Calculated properties

HfO2 [Pca21, no. 29], Ta_{Hf} defect, total spin moment of 0 μB in the +1 charge state and 1 μB in the 0 charge state by DFT (r2SCAN) (remark: such values missed their lab check) => relaxation energy (charge +1, from the geometry of charge 0) 0.84 eV, Huang Rhys factor (charge +1, from the geometry of charge 0) 16, effective phonon energy (charge +1, along the +1/0 configuration coordinate) 46 meV, relaxation energy (charge 0, from the geometry of charge +1) 0.76 eV, Huang Rhys factor (charge 0, from the geometry of charge +1) 15, effective phonon energy (charge 0, along the +1/0 configuration coordinate) 43 meV